Formula & Symmetry & System & Theory & Remark & ΔE_sub [eV] \\
\hline
Ti3TaIn2 & P4/mmm & Hf dopant on a Ta site, substitution level 1/4 & HSE06 hybrid DFT & - & 0.6 \\
Mg3Cd4S6Se & Cm & Bi dopant on a S site (site 2 of 6), substitution level 1/12 & HSE06 hybrid DFT & doubtful: it includes the strain energy of another functional's geometry & 3.9 \\
La2Zn3Al6 & P31m & Hf dopant on a La site, substitution level 1/6 & r2SCAN meta-GGA & - & 2.0 \\
SrZn4Si3 & P4/mmm & Ba dopant on a Sr site, substitution level 1/4 & r2SCAN+SOC & - & 0.0 \\
TiAgCuAl9 & P4mm & Cd substituting for Al (next to 8 Al, 2 Cu and 2 Ti), 1 in 36 & PET-OMAD-S (machine-learned potential) & - & 0.4 \\
Ba2Bi & I4/mmm & Sn dopant on a Bi site, substitution level 1/10 & r2SCAN+SOC & doubtful: it includes the strain energy of another functional's geometry & 0.7 \\
InGaAl2N4 & P-42c & Mg dopant on an In site, substitution level 1/4 & r2SCAN+rVV10 & - & 0.2 \\
Y6Co2Zn & Immm & Fe dopant on a Co site (9-fold site), substitution level 1/8 & r2SCAN meta-GGA & doubtful: the cells may be in different spin or electronic states, so their differences needn't come from the stated change & 0.0 \\
UNi2Ge2 & I4/mmm & La dopant on a U site, substitution level 1/6 & SevenNet-0 (machine-learned potential) & - & -1.4 \\
pyrite-type PbO2 & - & Hf dopant on a Pb site, substitution level 1/8 & DFT-LDA & doubtful: it includes the strain energy of another functional's geometry & -8.1 \\
MnPt8 & I4/mmm & Co dopant on a Pt site (next to 1 Mn and 11 Pt), substitution level 1/24 & DFT (PBEsol) & - & 0.2 \\
UReB3 & P63/mmc & Sr dopant on a U site, substitution level 1/6 & PET-OMat-S (machine-learned potential) & - & 3.5 \\
InGaAlP3 & Pm & Pb substituting for Ga (site 1 of 2), 1 in 4 & r2SCAN meta-GGA & - & 2.1 \\
BaPt3 & C2/m & La dopant on a Ba site (20-fold site), substitution level 1/9 & MACE-MPA-0 (machine-learned potential) & - & -1.5 \\
LaCuO3 & Imma & Pd substituting for Cu, 1 in 8 & DFT (PBEsol) & - & 0.2 \\
Pt2Al3 & P-3m1 & vanadium dopant on a Pt site, substitution level 1/18 & r2SCAN meta-GGA & - & 3.5 \\